[PET-OMAD-S (machine-learned potential)] WSiC2 [R3m], +2.25% [0001] uniaxial strain: mean atomic volume = 12 Å^3/atom